Computed values

1T-TiSe2 (space group P-3m1) | DFT-LDA | mean density of states in a window of roughly ±0.2 eV centred on E_F 0.314 states/eV per atom | mean carrier speed at the Fermi energy 4.414 10⁵ m/s
η2-AlCu (space group C2/m), (100) surface, 8.8 Å film | GGA-PBEsol | mean density of states in a window of roughly ±0.2 eV centred on E_F 0.354 states/eV per atom
corundum-type Ti2O3 | GGA-PBE (remark: doubtful) | mean density of states in a window of roughly ±0.2 eV centred on E_F 0.394 states/eV per atom
SrCuNiAs2 (space group I-4m2, No. 119) | DFT-LDA | mean density of states in a window of roughly ±0.2 eV centred on E_F 0.378 states/eV per atom
Te, (0001)-cut slab, about 14 Å thick, with selenium in place of the outermost tellurium | r²SCAN | mean density of states in a window of roughly ±0.2 eV centred on E_F 0.334 states/eV per atom
(0 0 1) Ru3Rh surface (space group Cmcm, No. 63), 6.5 Å thick film | GGA-PBEsol | mean density of states in a window of roughly ±0.2 eV centred on E_F 1.269 states/eV per atom
CuSnO2 (space group P4mm, No. 99) | GGA-PBE | mean density of states in a window of roughly ±0.2 eV centred on E_F 0.478 states/eV per atom | mean carrier speed at the Fermi energy 3.092 10⁵ m/s
NbMoS4 (space group C2/m), sheet, 2 layers | GGA-PBE | mean density of states in a window of roughly ±0.2 eV centred on E_F 0.519 states/eV per atom
Ti4CN3 (space group P4/mmm), (110) surface, 6.3 Å film | WC | mean density of states in a window of roughly ±0.2 eV centred on E_F 0.333 states/eV per atom
(11-20) CoCu3Al2 surface (space group R-3m, No. 166), 5.8 Å thick film | GGA-PBE | mean density of states in a window of roughly ±0.2 eV centred on E_F 0.672 states/eV per atom | max. atomic spin moment m_s 1.244 μ_B
(11-20) PtNi2Si6 surface (space group P-3m1, No. 164), 3.9 Å thick film | GGA-PBEsol | mean density of states in a window of roughly ±0.2 eV centred on E_F 0.382 states/eV per atom
(11-20) TaNbN2 surface (space group P-6m2, No. 187), 7.4 Å thick film | GGA-PBE | mean density of states in a window of roughly ±0.2 eV centred on E_F 0.536 states/eV per atom
(0 1 0) TiMoSi2 surface (space group P-6m2, No. 187), 7.3 Å thick film | DFT-LDA | mean density of states in a window of roughly ±0.2 eV centred on E_F 0.801 states/eV per atom
(1 1 0) VAl surface (space group P4/mmm, No. 123), 15.1 Å thick film | SCAN | mean density of states in a window of roughly ±0.2 eV centred on E_F 0.591 states/eV per atom
Zr3Si (space group P42/n), (110) surface, 7.7 Å film | r²SCAN | mean density of states in a window of roughly ±0.2 eV centred on E_F 0.922 states/eV per atom
MnFeP2S6 (space group C2, No. 5), free-standing 2D crystal, 1L | rev-vdW-DF2 | mean density of states in a window of roughly ±0.2 eV centred on E_F 0.743 states/eV per atom | spin polarization P close to the Fermi level -4.65 % | max. atomic spin moment m_s 3.961 μ_B
(1 1 0) Co2FeAl surface (space group P4/mmm, No. 123), 4.0 Å thick film | GGA-PBEsol | mean density of states in a window of roughly ±0.2 eV centred on E_F 1.208 states/eV per atom | spin polarization P close to the Fermi level -56.08 % | max. atomic spin moment m_s 2.834 μ_B
rutile MoO2 (space group P42/mnm), (001) surface, 8.0 Å film | GGA-PBEsol | mean density of states in a window of roughly ±0.2 eV centred on E_F 0.552 states/eV per atom
Heusler VMn2Al (space group Fm-3m), (110) surface, 10.1 Å film | GGA-PBEsol (remark: doubtful) | mean density of states in a window of roughly ±0.2 eV centred on E_F 0.882 states/eV per atom | spin polarization P close to the Fermi level -39.56 % | max. atomic spin moment m_s 2.321 μ_B
Cs, (110)-cut slab, about 8 Å thick, with rubidium in place of the outermost cesium | r2SCAN+D3(BJ) | mean density of states in a window of roughly ±0.2 eV centred on E_F 1.057 states/eV per atom
rocksalt ScN (space group Fm-3m, No. 225) | GGA-PBEsol | mean density of states in a window of roughly ±0.2 eV centred on E_F 0.026 states/eV per atom
PtIn2 (space group Fm-3m), (111) surface, 14.9 Å film | GGA-PBE | mean density of states in a window of roughly ±0.2 eV centred on E_F 0.466 states/eV per atom
(0 1 0) FeNiB2 surface (space group Amm2, No. 38), 5.8 Å thick film | GGA-PBE | mean density of states in a window of roughly ±0.2 eV centred on E_F 0.634 states/eV per atom | spin polarization P close to the Fermi level -20.79 % | max. atomic spin moment m_s 2.002 μ_B
AuIn (space group P4/mmm, No. 123) | revPBE | mean density of states in a window of roughly ±0.2 eV centred on E_F 0.308 states/eV per atom | mean carrier speed at the Fermi energy 11.58 10⁵ m/s
Hf2PtCu (space group P4/mmm, No. 123) | optB88-vdW | mean density of states in a window of roughly ±0.2 eV centred on E_F 0.753 states/eV per atom
TaNbC2 (space group P-6m2) | GGA-PBEsol | mean density of states in a window of roughly ±0.2 eV centred on E_F 0.414 states/eV per atom | mean carrier speed at the Fermi energy 6.418 10⁵ m/s
(0 0 1) Co surface (space group Fm-3m, No. 225), 19.0 Å thick film | RPBE | mean density of states in a window of roughly ±0.2 eV centred on E_F 1.124 states/eV per atom | spin polarization P close to the Fermi level -75.02 % | max. atomic spin moment m_s 1.844 μ_B
B2 MgLi (space group Pm-3m), (110) surface, 4.8 Å film | GGA-PBEsol | mean density of states in a window of roughly ±0.2 eV centred on E_F 0.689 states/eV per atom
HfTiN2 (space group P4/mmm, No. 123) | GGA-PBE | mean density of states in a window of roughly ±0.2 eV centred on E_F 0.424 states/eV per atom | mean carrier speed at the Fermi energy 7.130 10⁵ m/s
(1 0 0) Ti5NbN6 surface (space group C2/m, No. 12), 13.5 Å thick film | r²SCAN | mean density of states in a window of roughly ±0.2 eV centred on E_F 0.382 states/eV per atom
ZrNbC2 (space group R-3m), (11-20) surface, 4.8 Å film | GGA-PBEsol | mean density of states in a window of roughly ±0.2 eV centred on E_F 0.538 states/eV per atom
(0 0 1) Si-II surface, 22.4 Å thick film | GGA-PBE | mean density of states in a window of roughly ±0.2 eV centred on E_F 0.373 states/eV per atom